DFT results

We ran LDA on O substituting for F in AgAuF4 in I4/mcm (12.5% O) and found that its net spin moment of the cell is 0.983 μB and its largest spin moment on one atom is 0.280 μB.
We ran WC on Pb_Sb in SbFeO3 in R3c (substitution level 1/6) (remark: doubtful) and found that its net spin moment of the cell is 0.125 μB and its largest spin moment on one atom is 3.579 μB.
When Ni_Zn (site 1 of 2) in ordered Mg0.2Zn0.8O in C2/m (substitution level 1/12) is calculated with r2SCAN, the net spin moment of the cell is 2 μB and the largest spin moment on one atom is 1.637 μB.
We ran PBE+D3(BJ) on As_S (site 2 of 5) in Sn3S5Se in P3m1 (substitution level 1/20) and found that its net spin moment of the cell is 1 μB and its largest spin moment on one atom is 0.226 μB.
When As_Se (next to 3 Cd and 1 Mg) in MgCd2ZnSe4 in R3m (dopant: As, 25%) is calculated with LAK (remark: doubtful), the net spin moment of the cell is 0.306 μB and the largest spin moment on one atom is 0.142 μB.
When Ti_La^{×} (9-fold site) in La4Ti3O12 in R-3 (38 atoms/cell) is calculated with PBE0, the net spin moment of the cell is 1 μB and the largest spin moment on one atom is 0.646 μB.
We ran PBE on Ni_Mn in manganese selenide in R-3m (substitution level 1/14) and found that its net spin moment of the cell is 3 μB and its largest spin moment on one atom is 4.143 μB.
When Fe substituting for W (next to 6 S) in W2S3Se in P3m1 (under +1% of biaxial strain in the (0001) plane, 1 in 8) is calculated with LDA, the net spin moment of the cell is 2 μB and the largest spin moment on one atom is 1.703 μB.
When V_Sc^{×} in In2ScN3 in Cmc21 (24 atoms/cell) is calculated with PBE, the net spin moment of the cell is 3 μB and the largest spin moment on one atom is 0.537 μB.
When a neutral Se vacancy (site 3 of 4) in Hf3TiS4Se4 in P3m1 (48-atom cell) is calculated with PBE+D3(BJ), the net spin moment of the cell is 1.999 μB and the largest spin moment on one atom is 0.464 μB.
When N_O (site 2 of 4) in HfSi3O8 in P2/m (dopant: N, 12.5%) is calculated with rSCAN, the net spin moment of the cell is 1 μB and the largest spin moment on one atom is 0.550 μB.
When Fe_Ga (site 2 of 2) in In3Ga2AlN6 in P3m1 (substitution level 1/6) is calculated with r2SCAN+rVV10, the net spin moment of the cell is 5 μB and the largest spin moment on one atom is 3.592 μB.